Simulation summary

compound; space group; theory; remark; ΔE_mix vs. C2/c YWO4 and C2/c YMoO4 [meV/atom]
monoclinic ordered YMo0.5W0.5O4; C2; DFT (PBEsol); doubtful: the cell and its end members may not have kept one structure; -15.16